DFT results

* Li2AgSn2 intermetallic in No. 141: PET-MAD-S 1.6 (machine-learned potential) atomic volume 21 Å³/atom